Calculations on p-type transport in monoclinic Ca2ZnF6 (P2_1/c) with r2SCAN + SOC (remark: The holes are so heavy that they may hop rather than move in bands, which the calculation assumes) yield an absolute Seebeck coefficient S(T = 600 K) at doping level N = 1e+18 cm⁻³ of 854 μV/K, an absolute Seebeck coefficient S(T = 600 K) at doping level N = 1e+19 cm⁻³ of 656 μV/K, an absolute Seebeck coefficient S(T = 600 K) at doping level N = 1e+20 cm⁻³ of 457 μV/K and an absolute Seebeck coefficient S(T = 600 K) at doping level N = 1e+21 cm⁻³ of 256 μV/K.

With HSE06 + SOC, we obtain for electrons in InTa(PO4)2 (C2/m) an absolute Seebeck coefficient S(T = 600 K) at doping level N = 1e+18 cm⁻³ of -704 μV/K, an absolute Seebeck coefficient S(T = 600 K) at doping level N = 1e+19 cm⁻³ of -506 μV/K, an absolute Seebeck coefficient S(T = 600 K) at doping level N = 1e+20 cm⁻³ of -310 μV/K and an absolute Seebeck coefficient S(T = 600 K) at doping level N = 1e+21 cm⁻³ of -126 μV/K.

Calculations on p-type transport in orthorhombic CsCeCuS3 (Cmcm) with r2SCAN + SOC (remark: The undoped crystal's own electrons and holes change the coefficient by 10 μV/K or more up to 10¹⁸ per cm³ at 600 K and up to 10¹⁹ at 900 K, and the second set's often at heavier doping and lower temperature too. Those values hang on the gap, and on giving electrons and holes the same relaxation time. r2SCAN usually makes a gap too narrow. HSE06 gives these bands a gap of 1.69 eV) yield an absolute Seebeck coefficient S(T = 600 K) at doping level N = 1e+18 cm⁻³ of 636 μV/K, an absolute Seebeck coefficient S(T = 600 K) at doping level N = 1e+19 cm⁻³ of 515 μV/K, an absolute Seebeck coefficient S(T = 600 K) at doping level N = 1e+20 cm⁻³ of 323 μV/K and an absolute Seebeck coefficient S(T = 600 K) at doping level N = 1e+21 cm⁻³ of 152 μV/K.

Calculations on conduction-band electrons in monoclinic Ta2PdS6 (C2/m) with r2SCAN + SOC (remark: The undoped crystal's own electrons and holes change the coefficient by 10 μV/K or more up to 10²⁰ per cm³ at 300 K, up to 10²⁰ at 600 K and up to 10²¹ at 900 K, and the second set's often at heavier doping and lower temperature too. Those values hang on the overlap, and on giving electrons and holes the same relaxation time. r2SCAN can close a real gap. HSE06 gives these bands a gap of 0.32 eV) yield an absolute Seebeck coefficient S(T = 600 K) at doping level N = 1e+18 cm⁻³ of -9 μV/K, an absolute Seebeck coefficient S(T = 600 K) at doping level N = 1e+19 cm⁻³ of -13 μV/K, an absolute Seebeck coefficient S(T = 600 K) at doping level N = 1e+20 cm⁻³ of -48 μV/K and an absolute Seebeck coefficient S(T = 600 K) at doping level N = 1e+21 cm⁻³ of -65 μV/K.